Simulation summary

La₄Ti₂O₄Se₅ (Cmc2₁) was studied in r²SCAN, where its cell volume per atom equals 21 Å³/atom.